{"compound": "diamond-cubic Ge", "space_group": "Fd-3m", "system": "interstitial Li, at the measured lattice, charge +1", "method": "r2SCAN", "remark": "such values missed their lab check; one k-point can split like atoms by about 0.3 eV", "initial-state Ge 2p binding-energy shift from the perfect crystal (mean over 4 atoms 2.5 Å from the defect's centre) [eV]": 0.36, "initial-state Ge 2p binding-energy shift from the perfect crystal (mean over 2 atoms 2.8 Å from the defect's centre) [eV]": 0.32, "initial-state Ge 2p binding-energy shift from the perfect crystal (mean over 4 atoms 2.9 Å from the defect's centre) [eV]": 0.32, "initial-state Ge 2p binding-energy shift from the perfect crystal (mean over 5 atoms 4.7 Å from the defect's centre) [eV]": 0.19}